DFT results

Crystal & Symmetry & Case & Method & Remark & Net spin on the atom (in its Voronoi cell) [electrons] \\
\hline
HfO2 & Pca21 & C on O's site next to Sc on Hf's site, charge 0, spin 1/2, on the O site with 3 Hf at a mean 2.10 Å, about C1 symmetry, nucleus: Sc with 6 O at 2.05 to 2.31 Å and 1 C at 2.21 Å, part of the defect, 2.21 Å from the atom with the most spin & PBEsol on HSE06 geometries & this charge is never the stable one; the electron may be partly the host's own & 0.006 \\
4H-SiC & P63mc & Ag on Si's site, 4H polytype, charge -2, spin 1/2, on the hexagonal site of Si, about C1 symmetry, nucleus: Si with 4 C at 1.81 to 1.90 Å, 1.81 Å from the atom with the most spin, mean of 2 alike & PBEsol on HSE06 geometries & - & 0.005 \\